Crystal	Symmetry	Method	Computed energy band gap [eV]	lab value
N43 Si24 Y12	Cmm2, orthorhombic	r2SCAN meta-GGA	1.04	-
Ga1 In2 O6 Sc1	R3, rhombohedral	G0W0 with spin-orbit coupling	4.41	-
alpha-alumina	-	GW (G₀W₀@r²SCAN)	9.64	band gap 9.0 eV (sapphire)
(NH₄)₂InCl₅·H₂O	Pnma, orthorhombic	HSE06 hybrid DFT	4.84	-
O5 Sr2 Zn3	Immm, orthorhombic	HSE06 hybrid DFT	2.00	-
Ni3Pt13Cu2	P-31m	r2SCAN meta-GGA	0.00	-
Hf1 Hg1 O3	P2₁/m, monoclinic	HSE06 hybrid DFT	3.87	-
H2 Li1 O4 V1	P2₁, monoclinic	HSE06 hybrid DFT	5.33	-
Ba2 Be1 N2 O2 Si1	Pmna, orthorhombic	r²SCAN+rVV10	3.59	-
3R-molybdenum ditelluride	-	HSE06 hybrid DFT	1.18	MoTe2 (2H): band gap 1.0 eV (indirect)
K4SnSe4	P-43n	HSE06 hybrid DFT	3.13	-
As1 Bi1 Se3	R3̄, rhombohedral	HSE06 hybrid DFT	0.97	-